First-principles data

At the GGA-PBEsol level, monoclinic Al2B4N3P3 (Cm) shows an avg. distance from Al to its 2 NNs of 1.870 Å.